Computed values

BiSbSe3, 2D slab by WC => ionization potential 5.68 eV
zinc-blende BP (110) surface, 6.4 Å film by HSE => ionization potential 6.25 eV
ordered Sn0.5Si0.5O2 (010) surface (Cmmm), 13.0 Å film by PBE+D3(BJ) => ionization potential 7.15 eV
AlB3N4, 2D slab by GGA-PBEsol => ionization potential 5.72 eV
GeBi2Te4 (R3m), 2D slab, 1 layer by DFT-LDA (remark: doubtful) => ionization potential 5.46 eV
orthorhombic BaF2 (010) surface (Pnma), 8.2 Å film by GGA-PBEsol => ionization potential 6.56 eV
ordered Mg0.5Zn0.5O (110) surface (P4/mmm), 12.7 Å film by r2SCAN+D4 => ionization potential 4.59 eV
SrCdGeTe4, (100) slab, about 13 Å thick (on the ordered crystal's own axes), with Se for the outermost Te by DFT-LDA => ionization potential 5.60 eV
m-ZrO2 (010) surface, 7.8 Å film by DFT-LDA => ionization potential 3.90 eV
Mo2SSe2Te (P2_1/m), 2D slab, 1 layer by r²SCAN (remark: doubtful) => ionization potential 5.27 eV
AlN (10-10) surface, 13.5 Å film by HSE06+D3(BJ)-ATM => ionization potential 6.37 eV [lab value: AlN (P63mc): ionisation energy = 9.5 eV (air-exposed epitaxial film, unchanged after sputter and anneal, synchrotron ARUPS)]
ordered ZnSe0.5S0.5 (11-20) surface (P3m1), 7.8 Å film by PBE0+D3(BJ)-ATM => ionization potential 6.97 eV
ordered K2Se0.5Te0.5 (11-20) surface (R-3m), 5.6 Å film by GGA-PBE => ionization potential 3.56 eV
Bi2Sb2STe5 (Pm), sheet, 3 layers by HSE06@PBE (remark: doubtful) => ionization potential 5.32 eV
SnSe, 2D slab by HSE06@PBE => ionization potential 4.33 eV
Ag4TiS4 (100) surface (I-42m), 11.8 Å film by GGA-PBE => ionization potential 5.68 eV